Compound & Case & Functional & Remark & E$_{a}$ relative to separately adsorbed reactants [eV] \\
\hline
reaction of adsorbed N,N'-dimethylacetamidinate with adsorbed CH$_{3}$OH to give adsorbed N,N'-dimethylacetamidine and adsorbed CH$_{3}$O on Ru(0001) & HMe-amd: N,N'-dimethylacetamidine, Me-amd: N,N'-dimethylacetamidinate & rev-vdW-DF2 & this method missed its lab check & 0.10 \\
surface step Mo(CO)6* + O* → Mo(CO)5* + CO2* on the (321) face of molybdenum & - & rev-vdW-DF2 & this method missed its lab check; a lower path, on which other bonds change too, may exist & 2.25 \\